Simulation summary

an isolated pair of neutral Al and Ca atoms, lowest electronic state found
functional: scalar-relativistic r²SCAN
highest occupied orbital energy (1 Å apart): -3.09 eV
highest occupied orbital energy (1.1 Å apart): -2.34 eV
highest occupied orbital energy (1.2 Å apart): -2.53 eV
highest occupied orbital energy (1.3 Å apart): -2.59 eV
highest occupied orbital energy (1.4 Å apart): -2.64 eV
highest occupied orbital energy (1.5 Å apart): -2.65 eV

gaseous Mo(NtBu)(OH)2⁺, doublet, cation of: (tert-butylimido)dihydroxomolybdenum
functional: ωB97X-D3(BJ)
Mo-N distance: 1.667 Å
Mo-O distance (center to ligand): 1.824 Å
N-Mo-O angle: 111 degrees
O-Mo-O angle: 124 degrees

monoclinic ZnGaInO4 in P2/m, fluorine interstitial paired with fluorine incorporated on the oxygen sublattice, Ga and Zn ordered in rows, charge 0, on the O site with 2 Ga at 1.89 to 1.90 Å and 2 Zn at 1.99 to 2.34 Å, atom: F with 1 Ga at 1.90 Å, 2 Zn at 1.95 to 2.16 Å, 1 F at 2.24 Å and 2 O at 2.35 to 2.36 Å, part of the defect
functional: PBEsol ΔSCF on r²SCAN geometries
remark: such values missed their lab check, which had only other elements
core-level F 1s binding-energy shift (relative to F on O's site at charge +1): -1.13 eV

the reaction HI* → H* + I* on Si-terminated NbSi2(10-12)
functional: rev-vdW-DF2
remark: not checked against measurements
reaction energy (each species adsorbed separately): -1.76 eV

CH2CH(CH2)O + O → CH2CH(CH)O + OH reaction with all species adsorbed on Rh(211)
functional: harmonic transition-state theory on r²SCAN+rVV10//rev-vdW-DF2
remark: the same calculation in rev-vdW-DF2 missed its lab check on barriers; the slab's lower magnetic state isn't used
log10 of the forward rate constant in s⁻¹ (200 °C, per site at unit coverages): 1.0
log10 of the forward rate constant in s⁻¹ (300 °C, per site at unit coverages): 3.1
log10 of the forward rate constant in s⁻¹ (400 °C, per site at unit coverages): 4.6
log10 of the backward rate constant in s⁻¹ (300 °C, per site at unit coverages): -2.9

interstitial O2 molecule in amorphous In-Ga-Zn oxide (In:Ga:Zn = 1:2:1), charge -1, as a superoxide ion, with O bonded to In at 2.36 Å, and O bonded to In at 2.27 Å
functional: DFT (r2SCAN)
remark: a learned potential made the glass
O-O bond length: 1.325 Å
highest harmonic wavenumber of the defect's atoms, with the host held: 1170 cm-1
mean Bader charge of that O: -0.39 e

AlCl2 adsorbed on Al/Rh-terminated RhAl(110)
functional: r²SCAN+rVV10//rev-vdW-DF2
remark: the same calculation in rev-vdW-DF2 missed its lab check
formation energy (against Al(s), HCl(g) and H2(g)): -4.02 eV

amorphous TiO2 with 4.1 OH/nm², reaction Ru(tmm)(CO)3 → Ru(tmm)(CO)2* + CO (Ru(tmm)(CO)3 = tricarbonyl(trimethylenemethane)ruthenium) at a full inhibitor layer of 3-hexyne (bound by hexyne + H* → C6H11*; 2.7 per nm²), less one molecule per cell,, 1.46 nm² surface unit cell, gas-phase pressure of 10 Pa
functional: transition-state theory on HSE06-D3(BJ)//r²SCAN+rVV10
remark: not checked against measurements; an unconfirmed saddle; one patch of a glass that a learned potential made; the separated products may be too high; with estimated vibrations
log10 of the net rate per site in s⁻¹, ignoring competing reactions (150 °C): -13.0
log10 of the net rate per site in s⁻¹, ignoring competing reactions (250 °C): -10.7
log10 of the net rate per site in s⁻¹, ignoring competing reactions (350 °C): -9.1

the aqueous equilibrium [Si(OH)4] ⇌ [SiO(OH)3]⁻ + H⁺
functional: ωB97M-V/SMD//B3LYP-D4 with 12 explicit outer waters
remark: this method missed its lab check; the method's mean absolute error on like measurements is 1.6 log units
pKa at 25 °C: 8.6
standard Gibbs energy of reaction at 25 °C: 49.3 kJ/mol

diamond cubic Si in Fd-3m, Te on Si's site next to a vacancy of Si, charge +1, spin 1/2, about Cs symmetry, nucleus: Si with 3 Si at 2.34 Å, with the most spin
functional: r²SCAN on HSE06 geometries
remark: the isotropic part lacks core polarization
isotropic ²⁹Si hyperfine coupling a: -313 MHz
axial ²⁹Si hyperfine coupling b (A∥ = a + 2b): -55.5 MHz

the gas-phase reaction Ti(nPr)4 → Ti(nPr)3 + nPr
functional: PBE0-D3(BJ)
Ti-C distance to the leaving ligand in the reactant: 2.075 Å
total Wiberg-Mayer bond order to the leaving ligand: 0.85
relaxed force constant of the bond that breaks: 180 N/m
Bader charge on the leaving ligand in the reactant: -0.48 e
electronic dissociation energy to unrelaxed fragments: 304 kJ/mol

CH2CH + O → CH2C + OH reaction with all species adsorbed on Ni(111)
functional: harmonic transition-state theory on rev-vdW-DF2
remark: this method missed its lab check on barriers
log10 of the forward rate constant in s⁻¹ (200 °C, per site at unit coverages): 2.9
log10 of the forward rate constant in s⁻¹ (300 °C, per site at unit coverages): 4.7
log10 of the forward rate constant in s⁻¹ (400 °C, per site at unit coverages): 6.0
log10 of the backward rate constant in s⁻¹ (300 °C, per site at unit coverages): 3.5

MoOI/Mo3Si(110) (Si-terminated)
functional: rev-vdW-DF2
zero-point energy change on adsorption: 0.03 eV
net Bader charge on the adsorbate: -1.11 e
work function change on adsorption (one adsorbate per 1.35 nm²): 0.05 eV
highest harmonic wavenumber of the adsorbate: 485 cm-1

gaseous IF, name: iodine monofluoride
functional: ωB97M-V without VV10//ωB97X-D3(BJ)
dipole moment: 1.89 D

Zn/Zr co-substituted GaN in the layered hexagonal phase, kept flat, with cation-site fractions of 8.33% and 8.33%, respectively, stress-free, Ga40Zn4Zr4N48 SQS supercell, one configuration
functional: DFT (r2SCAN)
remark: not checked against measurements
lattice constant a: 3.345 Å
lattice constant c: 4.766 Å

CH3F adsorbed on the Si-terminated (10-11) surface of hexagonal MoSi2
functional: rev-vdW-DF2
remark: this method missed its lab check
adsorption energy (negative if bound): -0.24 eV
formation energy (against CH4(g), HF(g) and H2(g)): 0.87 eV